## reaction MoO2(acac)2* + O* → MoO2(CH3C(O)CHC(CH2)O)(acac)* + OH* on Mo(321), acac: acetylacetonate
r2SCAN+rVV10//rev-vdW-DF2 results
remark: the same calculation in rev-vdW-DF2 missed its lab check; the barrier may be far too high, as the path may not begin at the reactant's lowest pose
Ea relative to separately adsorbed reactants: 1.92 eV

## the reaction CH3C(C)C(CH)(CH3)O* + O* → CH3C(C)C(C)(CH3)O* + OH* on Ru(0001)
r2SCAN+rVV10//rev-vdW-DF2 results
remark: the same calculation in rev-vdW-DF2 missed its lab check
Ea relative to separately adsorbed reactants: 1.54 eV